{"compound": "Sc8PTe4S3", "space_group": "R-3m", "method": "r²SCAN", "interband imaginary permittivity ε″ at 3 eV": 6.0, "interband imaginary permittivity ε″ at 5 eV": 7.6}